At the PBEsol on r2SCAN geometries level, Cr diffusion by exchange with a vacancy in AlIr (Pm-3m) (on the Ir sublattice, in a pair with one Ir vacancy) (remark: the same calculation in r2SCAN missed its lab check; an upper bound) shows an activation energy of diffusion at a fixed vacancy concentration of 4.93 eV.

At the PBEsol on r2SCAN geometries level, Pt migration by the vacancy mechanism in ScAl (Pm-3m) (on Al's site, paired with a vacancy of Al) (remark: the same calculation in r2SCAN missed its lab check; the whole cell distorts, so it may depend on the cell's size; an upper bound) shows an activation energy of diffusion at a fixed vacancy concentration of 2.35 eV.

At the RPBE on r2SCAN geometries level, In migration by the vacancy mechanism in ZrB2 (P6/mmm) (on Zr's site, paired with a vacancy of Zr) (remark: the same calculation in r2SCAN missed its lab check; may not be converged with the cell's size) shows an activation energy of diffusion at a fixed vacancy concentration of 4.93 eV.

According to r²SCAN, Cu diffusion by exchange with a vacancy in rhodium aluminide (Pm-3m) (on the Rh sublattice, in a pair with one Rh vacancy) (remark: this method missed its lab check; an upper bound) has an activation energy of diffusion at a fixed vacancy concentration of 3.47 eV.

At the RPBE on r2SCAN geometries level, Fe diffusion by exchange with a vacancy in hafnium mononitride (Fm-3m) (on the Hf sublattice, in a pair with one Hf vacancy) (remark: the same calculation in r2SCAN missed its lab check) shows an activation energy of diffusion at a fixed vacancy concentration of 2.82 eV.

At the optB86b-vdW on r2SCAN geometries level, Si diffusion by exchange with a vacancy in TiRu (Pm-3m) (on the Ru sublattice, in a pair with one Ru vacancy) (remark: the same calculation in r2SCAN missed its lab check; a structure wasn't relaxed in its final electronic state; an upper bound) shows an activation energy of diffusion at a fixed vacancy concentration of 3.72 eV.

At the r²SCAN level, Ru diffusion by exchange with a vacancy in nickel disilicide (Fm-3m) (on the Ni sublattice, in a pair with one Ni vacancy) (remark: this method missed its lab check; an upper bound) shows an activation energy of diffusion at a fixed vacancy concentration of 4.22 eV.

At the PBEsol on r2SCAN geometries level, Cd diffusion by exchange with a vacancy in ruthenium aluminide (Pm-3m) (on the Al sublattice, in a pair with one Al vacancy) (remark: the same calculation in r2SCAN missed its lab check; a structure wasn't relaxed in its final electronic state; an upper bound; the vacancy wasn't relaxed in its final electronic state) shows an activation energy of diffusion at a fixed vacancy concentration of 3.04 eV.

At the optB86b-vdW on r2SCAN geometries level, Ca diffusion by exchange with a vacancy in AlMo3 (Pm-3n) (on the Mo sublattice, in a pair with one Mo vacancy) (remark: the same calculation in r2SCAN missed its lab check; an upper bound) shows an activation energy of diffusion at a fixed vacancy concentration of 2.60 eV.

According to optB86b-vdW on r2SCAN geometries, Be diffusion by exchange with a vacancy in AlTiN2 (I41/amd) (ordered compound, not a random alloy, X_N–V_N pair (X = migrating atom)) (remark: the same calculation in r2SCAN missed its lab check) has an activation energy of diffusion at a fixed vacancy concentration of 1.64 eV.

According to RPBE on r2SCAN geometries, Sb diffusion by exchange with a vacancy in tantalum mononitride (P-6m2) (on the Ta sublattice, in a pair with one Ta vacancy) (remark: the same calculation in r2SCAN missed its lab check) has an activation energy of diffusion at a fixed vacancy concentration of 3.08 eV.

At the optB86b-vdW on r2SCAN geometries level, Cr diffusion by exchange with a vacancy in iridium dioxide (P42/mnm) (on the Ir sublattice, in a pair with one Ir vacancy) (remark: the same calculation in r2SCAN missed its lab check) shows an activation energy of diffusion at a fixed vacancy concentration of 4.22 eV.